DFT results

crystal & space group & case & theory & remark & result \\
\hline
HfZrSe4 & C2/m & +4.5% shear strain between [010] and [001] & PBE+D3(BJ) & - & mean nearest-neighbor separation 2.659 Å; minimum first-shell distance around Zr 2.667 Å; maximum first-shell Zr–neighbour separation r$_{max}$ 2.704 Å \\
Ba1 K1 Nb1 O6 Zr1 & F$\bar{4}$3m & lattice parameters set to KBaTiNbO$_{6}$ values & r2SCAN meta-GGA & - & mean nearest-neighbor separation 2.136 Å; average of the 6 shortest interatomic distances from the Zr site 2.045 Å \\
ordered KCl$_{0.6}$Br$_{0.4}$ & R$\bar{3}$m & shear strain of +2.4% between the [0001] and [11$\bar{2}$0] directions & DFT (PBEsol) & - & mean nearest-neighbor separation 3.134 Å; minimum first-shell distance around Br 3.217 Å; maximum first-shell Br–neighbour separation r$_{max}$ 3.279 Å \\
Ag4PdCuSn2 & Pm & +1.5% biaxial strain in the (001) plane, other dimensions held & DFT (PBEsol) & - & mean nearest-neighbor separation 2.833 Å; minimum first-shell distance around Sn 2.840 Å; maximum first-shell Sn–neighbour separation r$_{max}$ 3.050 Å \\
Al2 C1 Cd1 Ge1 & P3m1 & lattice parameters set to ZnAl$_{2}$CGe values & DFT (PBE) & doubtful & mean nearest-neighbor separation 2.291 Å; average of the 15 shortest interatomic distances from the Cd site 3.226 Å \\
Janus SnSSe & P3m1 & +1.6% biaxial strain in the (0001) plane, other dimensions held & PBE+D3(BJ) & - & mean nearest-neighbor separation 2.662 Å; minimum first-shell distance around Se 2.717 Å; maximum first-shell Se–neighbour separation r$_{max}$ 2.717 Å \\
AlB2P2Sb & P3m1 & on the lattice of AlB2P2As & DFT (PBE) & - & mean nearest-neighbor separation 2.065 Å; average of the 4 shortest interatomic distances from the Sb site 2.186 Å \\
ordered Ba$_{0.5}$Sr$_{0.5}$TiO$_{3}$ & Fm$\bar{3}$m & biaxially strained by +1.5% in the (001) plane, cell otherwise fixed & r2SCAN meta-GGA & - & mean nearest-neighbor separation 2.159 Å; minimum first-shell distance around Sr 2.819 Å; maximum first-shell Sr–neighbour separation r$_{max}$ 2.840 Å \\